Calculated properties

Ca at the Mg position in MgZn<sub>3</sub>Se<sub>4</sub> (No. 215) (atomically ordered alloy) was studied in r2SCAN with HSE06 band edges, where its only stable charge equals 0.00 e.
Within rev-vdW-DF2 on r2SCAN+rVV10 geometries, the reaction Zn-O + HBr → Zn-Br + H-O of one molecule with one Zn-O bond in a-InGaZnO<sub>4</sub> (lowest value found among bonds of this type) (remark: the same calculation in r2SCAN+rVV10 missed its lab check on reaction energies; a learned potential made the glass; the search is unsure in glasses with a metal; the attacked bond doesn't fully break) is found to have a reaction energy (from the free gas and the empty glass, negative if favourable) of -0.65 eV.
The band of the symmetric Mo-Si stretch of SiH bonded to four Mo (one mode per cell) at the reacting site after the step SiH3* → SiH2* + H* (earlier: SiH4 dissociates at its bond to H) on clean Mo(110) (computational cell 1.1 nm² in area) was studied in r2SCAN+rVV10 (remark: the product may have lower forms), where its mean length of the stretching bonds equals 2.599 Å and its Cartesian force constant between the bond's two atoms (along the bond) equals 4.9 eV/Å².
aniline adsorbed on fluorinated α-Al2O3(1-102), with 8.2 terminal F and 8.2 bridging F per nm² (molecular adsorbate, areal density 0.82 nm⁻²) was studied in rev-vdW-DF2//r2SCAN+rVV10 (remark: not checked against measurements; the surface is metastable, as it has a lower form; a bond of the surface opens), where its adsorption energy (negative if bound) equals -2.20 eV.
The reaction Si-H* + SiH2Me2 → Si-SiHMe2* + H2 (ligand exchange on a hydrogen-ended surface) on Si(100)-(2×1), with one H on each dimer atom (1.18 nm² cell) was studied in transition-state theory on HSE06-D3(BJ)//r2SCAN+rVV10 (remark: not checked against measurements), where its log10 of the rate of crossing the barrier in s⁻¹ (from the gas at 1 Torr, per free site, 100 °C) equals -22.7, its log10 of the rate of crossing the barrier in s⁻¹ (from the gas at 1 Torr, per free site, 200 °C) equals -17.4, its log10 of the rate of crossing the barrier in s⁻¹ (from the gas at 1 Torr, per free site, 300 °C) equals -13.9, its log10 of the rate of crossing the barrier in s⁻¹ (from the gas at 1 Torr, per free site, 400 °C) equals -11.4, its log10 of the rate constant of crossing the barrier in s⁻¹ (from the adsorbed state, 100 °C) equals -16.6 and its log10 of the rate constant of crossing the barrier in s⁻¹ (from the adsorbed state, 200 °C) equals -10.4.
Within LAK on r2SCAN geometries, an H atom (of a hydroxyl; nearest O at 1.002 and 1.71 Å; its O has Zn at 1.90 Å (which has 4 O), Zn at 2.03 Å (4 O), In at 2.35 Å (5 O)) at interstitial H (charge +1; as a hydroxyl; nearest metals Zn at 2.5 Å, Zn at 2.5 Å, In at 2.7 Å, In at 3.0 Å and In at 3.0 Å) in a-InZnO (In:Zn = 1:1) (remark: such values missed their lab check, which had only other elements; a learned potential made the glass) is found to have a quadrupole coupling C_Q of ²H of 0.186 MHz and a field-gradient asymmetry η of 0.01.
Within DFT-PBEsol, a single Mn atom adsorbed on Al(110) (remark: the same calculation in r2SCAN+rVV10 missed its lab check on barriers; the adatom is metastable, as it's lower once it enters or rearranges the surface) is found to have a hopping diffusion barrier in the easiest direction of 0.550 eV, a hopping diffusion barrier in the second easiest direction of 1.505 eV and a barrier for exchange with a surface atom of 0.329 eV.
N diffusion along the Σ7 (21-30)[0001] symmetric tilt grain boundary in hcp Ru was studied in RPBE (remark: the same calculation in r2SCAN missed its lab check), where its migration barrier of the interstitial N (along [0001]) equals 0.50 eV and its migration barrier of the interstitial N (along [4-510]) equals 1.67 eV.
Within LC-ωPBE-D3(BJ)/SMD//B3LYP-D4, the aqueous cleavage of the Si-O bond of SiF2-O in the ring SiF2O(SiH2O)4 (a cluster model of SiO2) by H3PO4 (3 further explicit waters, etchant at 1 mol/L, associative path) (remark: this method missed its lab check) is found to have a Gibbs energy of the product complex relative to the separated reactants (25 °C) of 33.9 kJ/mol.
As at the N position neighboring B at the Ga position in wurtzite gallium nitride (No. 186) (charge +1, Cs symmetry, local vibrational mode: the 3rd highest of 7, mostly of atoms other than the defect's B, in a phonon gap) was studied in DFT-r2SCAN, where its share of the mode's kinetic energy (on an N 1.57 Å from the defect's B) equals 0.55, its share of the mode's kinetic energy (on an N 1.58 Å from the defect's B, the higher in share of 2 such) equals 0.17 and its share of the mode's kinetic energy (on an N 1.58 Å from the defect's B, the lower in share of 2 such) equals 0.11.
Within rev-vdW-DF2, Al(acac) adsorbed on Al-terminated NiAl(100) (acac: acetylacetonate) is found to have a net Bader charge on the adsorbate of -1.65 e, a work function change on adsorption (one adsorbate per 1.0 nm²) of -0.62 eV and a highest harmonic wavenumber of the adsorbate of 3054 cm-1.
Within HSE06 ΔSCF on r2SCAN geometries, an O atom (neighbours Ga at 1.86 Å (which has 4 O), Zn at 2.02 Å (3 O), Zn at 2.03 Å (5 O), Zn at 2.15 Å (4 O); 2.67 Å from the defect) at an O vacancy (charge 0; the missing O was bonded to 1 Ga and 3 Zn; nearest metals Zn at 1.5 Å, Ga at 1.7 Å, Zn at 2.2 Å, Zn at 2.2 Å and Zn at 3.3 Å) in a-GaZnO (Ga:Zn = 1:2) (remark: not checked against measurements; a learned potential made the glass) is found to have a core-level O 1s binding-energy shift (relative to its element's mean in the defect-free film) of -0.35 eV.
Within rev-vdW-DF2, the reaction CH3CC* → CH2CC* + H* on Al/Cu-terminated η2-CuAl(001) (axes b < c < a) (remark: not checked against measurements) is found to have a reaction energy (each species adsorbed separately) of 0.06 eV.
Within DFT-HSE06, the As–vacancy pair in α-germanium (at the measured lattice, charge -2, spin 1/2, about Cs symmetry, nucleus: As with 3 Ge at 2.47 to 2.48 Å, part of the defect, 3.52 Å from the atom with the most spin) (remark: probably depends on the cell's size; sensitive to the k-mesh; the isotropic part lacks core polarization; in a test radical the isotropic part was over 25% off the all-electron value) is found to have a principal ⁷⁵As hyperfine value (smallest in size) of -10.3 MHz, a principal ⁷⁵As hyperfine value (middle in size) of -11.4 MHz and a principal ⁷⁵As hyperfine value (largest in size) of -11.8 MHz.
Within harmonic transition-state theory on optB88-vdW//rev-vdW-DF2, the reaction SiHCl3* → SiHCl2* + Cl* on Si-terminated CoSi2(111) precovered with 2.7 Me-amd per nm² (1.49 nm² cell, Me-amd: N,N'-dimethylacetamidinate) (remark: the same calculation in rev-vdW-DF2 missed its lab check on clean surfaces' barriers; the layer has a lower arrangement that the search missed; the barrier may be too low, as DFT didn't follow the whole path) is found to have a log10 of the forward rate constant in s⁻¹ (200 °C) of 5.4, a log10 of the forward rate constant in s⁻¹ (300 °C) of 6.8, a log10 of the forward rate constant in s⁻¹ (400 °C) of 7.9 and a log10 of the reaction probability per collision from the gas (300 °C, if the layer doesn't block it) of -4.5.
interstitial hydrogen in amorphous indium silicon zinc oxide (In:Si:Zn = 3:1:2) (mean over samples, Fermi level at the conduction band minimum, against ½H<sub>2</sub>) was studied in DFT-r2SCAN (remark: a learned potential made the glass; not checked against measurements), where its formation energy at the most stable site (charge +1) equals -1.17 eV and its formation energy at the most stable site (charge -1, counting only the hydride at -1) equals 0.64 eV.
the aqueous oxidation of the Si-Si bond of Si(SiH3)F2-SiH3 (a cluster model of silicon) by HO2⁻ (4 further explicit waters, etchant at 1 mol/L, multistep oxidation) was studied in ωB97M-V/SMD//B3LYP-D4 (remark: this method missed its lab check; a deeper minimum may come first, from which it would be higher), where its gas-phase electronic part of the Gibbs energy barrier at 25 °C equals 42.1 kJ/mol, its continuum solvation part of the Gibbs energy barrier at 25 °C equals -3.3 kJ/mol, its zero-point part of the Gibbs energy barrier at 25 °C equals -5.4 kJ/mol, its thermal enthalpy part of the Gibbs energy barrier at 25 °C equals -0.9 kJ/mol and its entropic (-TΔS) part of the Gibbs energy barrier at 25 °C equals 2.3 kJ/mol.
a Si dangling bond (backed by two Si and one Ge) with P in place of the Si near the interface of SiO2 on Si0.5Ge0.5(001) strained to Si (0.8 Å into the Si0.5Ge0.5 from interface 2) was studied in DFT-HSE06 (remark: one site in one model; not checked against measurements), where its passivation reaction energy (negative if exothermic) exchanging atoms with black P and Si (Fermi level at mid-gap of Si0.5Ge0.5) equals -1.30 eV.
the ligand-exchange pathway from WOF<sub>4</sub> + Al(C<sub>2</sub>H<sub>5</sub>)<sub>3</sub> to WO(C<sub>2</sub>H<sub>5</sub>)F<sub>3</sub> + Al(C<sub>2</sub>H<sub>5</sub>)<sub>2</sub>F in the gas phase was studied in r2SCAN-D4//ωB97X-D3(BJ) (remark: not checked against measurements), where its transition-state enthalpy at 298 K (relative to the separated reactants, singlet path, step 1 of 2) equals -38.7 kJ/mol.
Within RPBE ΔSCF on r2SCAN+rVV10 geometries, a C atom (in C5H5; bonded to H and 2 C; C-C 1.41 Å) of reacted NiCp2 (split into C5H5Ni (on N) and C5H5 (on Ti)) on bare TiN(100) (coverage 0.86 per nm²) (remark: its lab check passed, but had no case like this; other products may be lower) is found to have a core-level C 1s binding energy (from the Fermi level, calibrated to one measured line) of 284.18 eV.
Within G0W0@ωB97X-D3(BJ)//ωB97X-D3(BJ), gaseous Co(SiH3)(CO) (name: carbonyl(silyl)cobalt) (remark: not checked against measurements) is found to have a binding energy of occupied level 7 (counted from the highest, with levels of like energy grouped) of 11.0 eV, a binding energy of occupied level 8 (counted from the highest, with levels of like energy grouped) of 11.3 eV, a binding energy of occupied level 9 (counted from the highest, with levels of like energy grouped) of 11.4 eV, a binding energy of occupied level 10 (counted from the highest, with levels of like energy grouped) of 16.4 eV, a binding energy of occupied level 11 (counted from the highest, with levels of like energy grouped) of 16.5 eV and a binding energy of occupied level 12 (counted from the highest, with levels of like energy grouped) of 16.7 eV.
Within DFT-HSE06, an added O atom (bonded to 2 Si at 1.59 to 1.78 Å with an angle of 134°; 0.5 Å into the amorphous Si4O5N2 from the interface) at a Si dangling bond (backed by three Si, a model of the Pb1 centre) with added O (charge -1; 0.2 Å into the Si from the interface) in a stack of Si<sub>4</sub>O<sub>5</sub>N<sub>2</sub> layer on the (001) surface of silicon (remark: one small model of the interface) is found to have an intrinsic-atomic-orbital (IAO) charge of O (ground state) of -0.91 e.
a Ge dangling bond back-bonded to three Si atoms near the SiO<sub>2</sub>/relaxed Si<sub>0.75</sub>Ge<sub>0.25</sub>(001) interface (0.5 Å into the Si0.75Ge0.25 from interface 2, total charge 0, reaction: Ge• + H2O → Ge-OH + H) was studied in DFT-HSE06 (remark: one path at one site in one model; the released atom ends up bonded, not free; the products have a lower arrangement; not checked against measurements), where its reverse barrier equals 0.54 eV and its reaction energy (final less initial state) equals 1.38 eV.
An O atom (neighbours Ga at 1.94 Å (which has 3 O), Zn at 1.99 Å (4 O), In at 2.12 Å (5 O), In at 2.38 Å (4 O); 2.15 Å from the defect) at an O vacancy holding one H (charge -1; as H on metal; the missing O was bonded to 2 In and 1 Ga; nearest metals In at 1.6 Å, Ga at 2.4 Å, In at 2.4 Å, Ga at 2.8 Å and Zn at 3.1 Å) in amorphous In-Ga-Zn-O (In:Ga:Zn = 2:3:1) was studied in DFT-r2SCAN (remark: not checked against measurements; a learned potential made the glass; metals trap two of the electrons, and in HSE06 such forms are almost never as stable as charge +1; without the cell's charged background, about 0.2 eV higher per unit of positive charge; with the core hole its sign may differ), where its initial-state O 1s binding-energy shift (relative to its element's mean in the defect-free film) equals 0.30 eV and its initial-state O 1s binding-energy shift (relative to the same atom without the defect) equals -0.75 eV.